First-principles data

Q: What does ωB97M-V//ωB97X-D3(BJ) give for gaseous GaCl(OiPr) (name: chloro(isopropoxo)gallium)?
A: The Ga 4s share of the extra electron's orbital in the relaxed anion is 45 %, the Ga 4p share of the extra electron's orbital in the relaxed anion is 19 %, the Cl 3p share of the extra electron's orbital in the relaxed anion is 18 %, the O 2p share of the extra electron's orbital in the relaxed anion is 9 % and the root-mean-square radius of the extra electron's orbital in the relaxed anion is 2.0 Å.

Q: What does ωB97M-V//ωB97X-D3(BJ) give for gaseous Ga(NEt2)2 (name: bis(diethylamido)gallium)?
A: The Ga 4s share of the extra electron's orbital in the relaxed anion is 31 %, the N 2p share of the extra electron's orbital in the relaxed anion is 29 %, the Ga 4p share of the extra electron's orbital in the relaxed anion is 24 %, the C 2p share of the extra electron's orbital in the relaxed anion is 5 %, the H 1s share of the extra electron's orbital in the relaxed anion is 4 % and the root-mean-square radius of the extra electron's orbital in the relaxed anion is 2.2 Å.